Ag2SbTe2Se (space group Cm), neutral antisite selenium on the silver sublattice (Se_{Ag}), 36-atom cell, μi = μi(pure element) by PET-MAD-S 1.6 (machine-learned potential) → formation energy 0.54 eV
Hf4InSn (space group P4/mcc), (101) surface, 4.3 Å film by HSE06 hybrid DFT → E_vac − EF 4.13 eV
intermetallic RuRhCo3 (space group Cm) by DFT (PBEsol) → magnetic moment per atom 0.60 μB per atom
stannite Cu2HgSiTe4 (space group I-42m), S substituting for Te, 1 in 16 by r2SCAN meta-GGA → substitution energy E_sub -0.43 eV
silver bismuth telluride Ag5BiTe6 (space group C2/m), (010)-oriented surface, 6.2 Å thin film by DFT (PBEsol) → density of states within about 0.2 eV of the Fermi energy 0.754 states/eV per atom
intermetallic Ag2Zn8Ga (space group C2/m) by HSE06 hybrid DFT → density of states within about 0.4 eV of the Fermi energy 0.242 states/eV per atom
yttrium ruthenium oxide YRuO3 (space group Pnma), (100)-oriented surface, 8.7 Å thin film by r2SCAN meta-GGA → average nearest-neighbour interatomic distance 2.040 Å, slab thickness d between the centres of the outermost atoms 7.829 Å, shortest interatomic distance 1.923 Å
tantalum niobium carbide Ta4Nb2C3 (space group P31m), neutral antisite tantalum on the niobium sublattice (Ta_{Nb}), 27-atom cell, μi = μi(pure element) by DFT (PBEsol) → formation energy -0.16 eV
YB4 (space group P4/mbm), (101) surface, 3.5 Å film by SevenNet-l3i5 (machine-learned potential) → surface energy σ 2.08 J/m²
CsGdTe4 (space group P4/nbm) by PBEsol+U+SOC → maximum spin magnetic moment on a single atom 6.870 μ_B, max. abs. orbital moment on a single atom 0.002 μ_B
Ge3Se4 (space group C2/m), (010)-oriented surface, 9.3 Å thin film by PBEsol+D3(BJ) → theoretical band-gap energy 0.00 eV
CaMg4Ag2 (space group P42/mnm), (001) surface, 4.5 Å film by DFT (PBEsol) → theoretical band-gap energy 0.00 eV
intermetallic Co2NiAl (space group P4/mmm), neutral nickel monovacancy (V_{Ni}), 32-atom supercell by DFT (PBEsol) → density of states within about 0.4 eV of the Fermi energy 1.183 states/eV per atom, spin polarization near EF -62.34 %, total magnetic moment per cell 22.26 μ_B, maximum spin magnetic moment on a single atom 1.352 μ_B
intermetallic Ru6NiAl7 (space group R-3), silicon-for-aluminum substitution (Si_{Al}) (next to 1 Ni and 7 Ru), 1/14 substitution by SOGGA (remark: doubtful: it includes the strain energy of another functional's geometry) → substitution energy E_sub -0.79 eV
Zr3VS8 (space group R-3m), sheet, 2 layers by DFT (PBEsol) → magnetic moment per atom 0.08 μB per atom
Cs2RuO2Cl4 (space group I4/mmm), (101) surface, 11.6 Å film by MS-PBEl → VBM depth below vacuum 6.16 eV
W2MoN3 (space group P-6m2), B substituting for N (next to 6 W), 1 in 12 by DFT (PBEsol) → cell parameter a 2.861 Å, unit cell dimension c 8.543 Å, average distance from the dopant site to its 6 nearest neighbors 2.191 Å, change in cell volume per atom 0.593 %
V5Cr4Ni (space group P4/mmm), (101) surface, 5.7 Å film by DFT-LDA (remark: doubtful: it includes the strain energy of another functional's geometry) → surface energy σ 3.56 J/m²
hexagonal LaH3O3 (space group P63/m), neutral H interstitial, 28-atom cell by DFT (PBEsol) → total magnetic moment per cell 1 μ_B, maximum spin magnetic moment on a single atom 0.030 μ_B
intermetallic Y4RuPt3 (space group P4/mmm) by HSE06 hybrid DFT → density of states within about 0.4 eV of the Fermi energy 0.373 states/eV per atom
BiTeO4 (space group P1), iodine-for-tellurium substitution (I_{Te}) (3-fold site), 1/8 substitution by r2SCAN meta-GGA (remark: doubtful) → total magnetic moment per cell 0.333 μ_B, maximum spin magnetic moment on a single atom 0.053 μ_B
Cd2HgSe2Te (space group P3m1), (11-20)-oriented surface, 4.4 Å thin film by DFT (PBEsol) → VBM depth below vacuum 5.44 eV
strontium calcium zirconium oxide SrCa3Zr4O12 (space group Pm) by MS0 → lowest photon energy hν with α ≥ 10 μm⁻¹ 4.910 eV, reflectivity R(λ = 589 nm) 12.63 %, n at 589 nm 2.103, extinction coefficient κ (λ = 589 nm) 0.000, n at 193 nm 2.469, extinction coefficient κ (λ = 193 nm) 1.160
AcZnAsO (space group P4/nmm), (101)-oriented surface, 7.6 Å thin film by BEEF-vdW → electron affinity 2.31 eV
intermetallic Sc6MnGa5 (space group Immm), (001)-oriented surface, 20.8 Å thin film by HSE06 hybrid DFT → E_vac − EF 4.02 eV
silver aluminum sulfide AgAlS2 (space group Pna2_1), (010)-oriented surface, 11.8 Å thin film by HISS → VBM depth below vacuum 7.22 eV
Ba4Pd2TeS (space group Imma) by DFT (PBEsol) → theoretical band-gap energy 0.42 eV
CdGa2Se2Te2 (space group P1), Zn substituting for Ga (site 1 of 2), 1 in 10 by HSE06 hybrid DFT → theoretical max. energy gap near EF 1.827 eV, theoretical highest occupied to lowest unoccupied eigenvalue gap 0.000 eV
lanthanum copper tin sulfide La3CuSnS7 (space group P6_3) by HSE06 hybrid DFT → theoretical max. energy gap near EF 2.875 eV, theoretical highest occupied to lowest unoccupied eigenvalue gap 2.875 eV
intermetallic Ta2MoPt5 (space group Cmmm) by HSE06 hybrid DFT → theoretical band-gap energy 0.00 eV
indium gallium aluminum antimonide InGa4AlSb6 (space group Cm) by HISS+SOC → theoretical min. direct gap 0.836 eV, hole conductivity effective mass (directional harmonic mean) 0.110 m₀
intermetallic RuPdGa2 (space group Cmmm) by r2SCAN meta-GGA → density of states within about 0.4 eV of the Fermi energy 0.256 states/eV per atom